When dichlorodimethylsilane adsorbed on bare TiN(100) (1.16 nm² cell) is calculated with r²SCAN+rVV10, the shortest distance from the molecule's Si to the surface's N is 1.75 Å, the shortest distance from the molecule's Cl to the surface's Ti is 2.51 Å, the elongation of the molecule's most stretched Si-Cl bond on adsorption is 18 % and the net Bader charge of the adsorbed molecule is -0.01 e.

When Si2H6 adsorbed on amorphous Si3N4 film surface with NH2 and NH site densities of 4.3 and 4.3 nm⁻², respectively (1.16 nm² supercell) is calculated with r²SCAN+rVV10 (remark: one patch of a glass that a learned potential made; the slab has a lower form), the shortest distance from the molecule's Si to the surface's N is 3.07 Å.